crystal & functional & remark & relative energy of substitutional Ag, referenced to the most stable Ag state there [eV] & energy of the Ag interstitial/interstitialcy relative to the lowest-energy Ag configuration there [eV] \\
\hline
silver migration along a Σ5 [001](310) symmetric tilt grain boundary of bcc-Mo & PBEsol & the same calculation in r2SCAN missed its lab check & 0.00 & 1.79 \\